{"formula": "Hf2PtAl3", "sg": "Cmmm", "xc": "HSE06 hybrid DFT", "formation enthalpy [eV/atom]": -0.69}
{"formula": "Hf2VAu", "sg": "P4/mmm", "xc": "GGA-PBEsol", "remark": "doubtful: the average over energy may be far from the value at the Fermi level itself, and can even change the other way", "DOS near EF (about ±0.2 eV) [states/eV per atom]": 1.080}
{"formula": "cubic Ga₄InMgO₈", "sg": "F4̄3m", "xc": "GGA-PBEsol", "volume [A^3/atom]": 11.2}
{"formula": "trigonal TlSbTeO₆", "sg": "P312", "case": "-1% biaxial strain in the (0001) plane", "xc": "HSE06 hybrid DFT", "theoretical minimum vertical band gap [eV]": 3.336}
{"formula": "rhombohedral SiSb₂Te₄", "sg": "R3̄m", "xc": "rev-vdW-DF2", "G_VRH [GPa]": 26.56, "VRH Young's modulus [GPa]": 64.37, "stiffness matrix element C11 [GPa]": 82.70, "stiffness matrix element C12 [GPa]": 16.70, "stiffness matrix element C13 [GPa]": 23.69, "stiffness matrix element C33 [GPa]": 48.55}
{"formula": "monoclinic NiCuO₂", "sg": "C2/m", "case": "+1% biaxial strain in the (001) plane", "xc": "HSE06 hybrid DFT", "remark": "doubtful", "highest spin magnetic moment among all atomic sites [μB]": 1.667}
{"formula": "rock-salt ScSe", "sg": "Fm3̄m", "case": "+1% biaxial strain in the (001) plane", "xc": "LAK", "theoretical electronic band gap [eV]": 0.00}
{"formula": "L12 Pd₃Fe", "sg": "Pm3̄m", "case": "at 5 GPa", "xc": "GGA-PBEsol", "volume [A^3/atom]": 13.7}
{"formula": "hexagonal NbHfCN", "sg": "P6̄m2", "xc": "r2SCAN meta-GGA", "formation enthalpy [eV/atom]": -1.19}
{"formula": "orthorhombic LuLaO₃", "case": "-1% uniaxial strain along [100]", "xc": "GGA-PBEsol", "ΔE vs. the undeformed cell [meV per atom]": 0.874, "axial stress under uniaxial loading (tensile positive) [GPa]": -1.940}
{"formula": "rhombohedral Ga₂B₂P₃Sb", "sg": "R3m", "xc": "MACE-MPA-0 (machine-learned potential)", "remark": "without LO-TO splitting", "ω_max(Γ) [cm-1]": 627}
{"formula": "orthorhombic CuP", "sg": "Cmcm", "xc": "HSE12s+SOC", "remark": "doubtful", "DOS near EF (about ±0.2 eV) [states/eV per atom]": 0.286, "Fermi-surface average of vF [10⁵ m/s]": 8.867}
{"formula": "monoclinic CdZn₃SSeTe₂", "sg": "Cm", "xc": "r2SCAN meta-GGA", "remark": "without LO-TO splitting", "ω_max(Γ) [cm-1]": 280}
{"formula": "cubic GaWTaTi", "sg": "F4̄3m", "xc": "PET-MAD-S 1.6 (machine-learned potential)", "G_VRH [GPa]": 52.71, "VRH Young's modulus [GPa]": 143.3, "stiffness matrix element C11 [GPa]": 198.1, "stiffness matrix element C12 [GPa]": 154.6, "stiffness matrix element C44 [GPa]": 93.96, "Poisson's ratio (Hill)": 0.359}
{"formula": "Gd3ScN", "sg": "Pm-3m", "xc": "TM", "DOS near EF (about ±0.2 eV) [states/eV per atom]": 1.069, "spin polarization near EF [%]": -14.77, "highest spin magnetic moment among all atomic sites [μB]": 6.941}
{"formula": "monoclinic GaAlTe₃", "sg": "Cc", "xc": "r2SCAN meta-GGA", "formation enthalpy [eV/atom]": -0.47}